crystal  space group  case  theory  result
Sr2AgAuPSb  Cm  -  r2SCAN  maximum phonon frequency at Γ (simulation cell) 236.1 1/cm; formation energy referenced to the P-6m2 phases of Sr2Ag2PSb and Sr2Au2PSb 3.549 meV per atom
trigonal Co2Pt  P-3m1  -  PET-OMat-S (machine-learned potential)  maximum phonon frequency at Γ (simulation cell) 285.7 1/cm
monoclinic Ag4Au4SeS3  Cm  -  PET-OMat-S+D3(BJ) (machine-learned potential)  maximum phonon frequency at Γ (simulation cell) 315.5 1/cm
orthorhombic Ba3CaBe2N4  Amm2  -  HSE06  maximum phonon frequency at Γ (simulation cell) 1244 1/cm
Cs2NaLiSe2  P-4m2  -  r2SCAN  maximum phonon frequency at Γ (simulation cell) 278.4 1/cm
orthorhombic Mg6La4CuAg  Fmm2  -  PET-OMAD-S (machine-learned potential)  maximum phonon frequency at Γ (simulation cell) 248.5 1/cm; formation energy referenced to the Pmm2 phases of Mg3La2Ag and Mg3La2Cu 0.217 meV per atom
triclinic Cs3KH4O4  P1  -  r2SCAN  maximum phonon frequency at Γ (simulation cell) 3650 1/cm; formation energy referenced to the Cmc21 phases of KHO and CsHO 16.18 meV per atom
monoclinic Cs3K3Br2ClI3  Cm  -  r2SCAN  maximum phonon frequency at Γ (simulation cell) 115.9 1/cm; formation energy referenced to the R3m phases of CsKBrI and CsKClI 1.028 meV per atom
tetragonal ZnInGaS4  I-4  -  PBEsol  maximum phonon frequency at Γ (simulation cell) 345.2 1/cm; harmonic mean of the directional hole effective masses 0.406 m0
TaMnRh2  P4/mmm  -  PET-OMat-S (machine-learned potential)  maximum phonon frequency at Γ (simulation cell) 258.6 1/cm
SnSi3  Pmm2  -  PBEsol  maximum phonon frequency at Γ (simulation cell) 485.0 1/cm
orthorhombic MoMnIrGe  Imm2  -  MACE-MPA-0 (machine-learned potential)  maximum phonon frequency at Γ (simulation cell) 229.1 1/cm
rhombohedral MnPtF6  R-3  ε_[11-20] = +1%, uniaxial  HSE06  maximum phonon frequency at Γ (simulation cell) 645.1 1/cm; maximum spin magnetic moment on a single atom 4.437 Bohr magnetons
monoclinic KNa3C4N4  Pm  -  r2SCAN  maximum phonon frequency at Γ (simulation cell) 2160 1/cm; formation energy referenced to the Pnma phases of KCN and NaCN 3.672 meV per atom
tetragonal KRbLi2Te2  P4mm  -  PBEsol  maximum phonon frequency at Γ (simulation cell) 326.6 1/cm
Rb2CrF5  P4/mmm  +4.5% biaxial strain in the (001) plane  r2SCAN  maximum phonon frequency at Γ (simulation cell) 633.0 1/cm; maximum spin magnetic moment on a single atom 2.533 Bohr magnetons; energy relative to the unstrained structure 10.10 meV per atom; ⟨σ_∥⟩ (tension positive) 1.783 GPa
zinc blende boron antimonide  -  -  PBEsol  maximum phonon frequency at Γ (simulation cell) 629.4 1/cm
monoclinic AcCuF6  C2/m  P = 10 GPa  HSE06  maximum phonon frequency at Γ (simulation cell) 640.7 1/cm; maximum spin magnetic moment on a single atom 1.315 Bohr magnetons
tetragonal MgK2ZnH5F  I4mm  -  HSE06  maximum phonon frequency at Γ (simulation cell) 1407 1/cm
monoclinic Hg2ZnSSe2  Cm  -  r2SCAN  maximum phonon frequency at Γ (simulation cell) 265.9 1/cm
Ni4Au  C2/m  -  EAM (force field)  maximum phonon frequency at Γ (simulation cell) 287.9 1/cm
triclinic CaHgAs  P-1  -  PET-MAD-S 1.6+D3(BJ) (machine-learned potential)  maximum phonon frequency at Γ (simulation cell) 201.8 1/cm
tetragonal hafnium titanate  I4_1/amd  -  PBEsol  maximum phonon frequency at Γ (simulation cell) 915.6 1/cm
ZnCdSe2  Cmmm  -  HSE06  maximum phonon frequency at Γ (simulation cell) 216.1 1/cm; formation energy referenced to the P42/mnm phases of CdSe and ZnSe 8.993 meV per atom
monoclinic CuAgSiSe3  P2_1  -  HSE06  maximum phonon frequency at Γ (simulation cell) 452.8 1/cm; formation energy referenced to the Cmc21 phases of Cu2SiSe3 and Ag2SiSe3 3.292 meV per atom
monoclinic Sc2PSe  C2/m  -  PET-MAD-S 1.6 (machine-learned potential)  maximum phonon frequency at Γ (simulation cell) 281.2 1/cm
orthorhombic Al3GaP2As2  Amm2  -  r2SCAN  maximum phonon frequency at Γ (simulation cell) 421.7 1/cm
CsKAg2O4  C2  -  HSE06  maximum phonon frequency at Γ (simulation cell) 614.1 1/cm; formation energy referenced to the C2/c phases of CsAgO2 and KAgO2 15.77 meV per atom
rhombohedral Sb  R-3m  -  LDA  maximum phonon frequency at Γ (simulation cell) 152.7 1/cm
orthorhombic InAl3P2As2  Cmm2  -  PBEsol  maximum phonon frequency at Γ (simulation cell) 407.1 1/cm
monoclinic Mg4STe2Se  Pm  -  r2SCAN  maximum phonon frequency at Γ (simulation cell) 328.3 1/cm; formation energy referenced to the Amm2 phases of Mg4STe3 and Mg4SSe3 17.82 meV per atom
monoclinic yttrium digermanate  C2/m  -  r2SCAN  maximum phonon frequency at Γ (simulation cell) 964.1 1/cm